When the (100) surface of PtPdSi2 (space group Pmn21) (7.1 Å film) is calculated with PET-OMAD-S (machine-learned potential), the surface energy is 1.63 J/m2.
When the (010) surface of TiMo (space group Cmmm) (11.7 Å film) is calculated with r²SCAN+SOC, the surface energy is 2.34 J/m2.
We ran DFT (PBE) on a (11-20)-oriented Pb3Si5 surface (space group No. 160) (4.3 Å thick film) and found that its surface energy is 0.51 J/m2.
We ran DFT-LDA on a (11-20)-oriented NiSeTe surface (space group No. 156) (9.3 Å thick film) and found that its surface energy is 0.87 J/m2.
When the (111) face of vacancy-ordered double perovskite rubidium hexachloropalladate(IV) (11.4 Å thick film) is calculated with vdW-DF (remark: doubtful: it includes the strain energy of another functional's geometry), the surface energy is 0.22 J/m2.
We ran DFT (r2SCAN) on a (110)-oriented L10 titanium monoaluminide surface (6.0 Å thick film) (remark: doubtful: it includes the strain energy of another functional's geometry) and found that its surface energy is 1.84 J/m2.
We ran DFT-LDA on a (001)-oriented Al4Cu surface (space group No. 71) (14.0 Å thick film) (remark: doubtful: it includes the strain energy of another functional's geometry) and found that its surface energy is 1.06 J/m2.
When the (110) surface of RuRhAl2 (space group P4/mmm) (6.3 Å film) is calculated with DFT (r2SCAN) (remark: doubtful: it includes the strain energy of another functional's geometry), the surface energy is 2.38 J/m2.
We ran DFT-LDA on the (11-20) surface of In2GaPAs2 (space group P3m1) (8.3 Å film) (remark: doubtful: it includes the strain energy of another functional's geometry) and found that its surface energy is 0.69 J/m2.
When a (001)-oriented MoSi2-type Al2Fe surface (12.7 Å thick film) is calculated with DFT (PBEsol) (remark: doubtful), the surface energy is 1.62 J/m2.
We ran DFT (PBEsol) on the (010) surface of Au2O3 (space group Fdd2) (6.4 Å film) and found that its surface energy is 1.26 J/m2.
We ran DFT (PBEsol) on the (010) face of Ag2O3 (silver sesquioxide) (space group No. 43) (12.8 Å thick film) and found that its surface energy is 1.16 J/m2.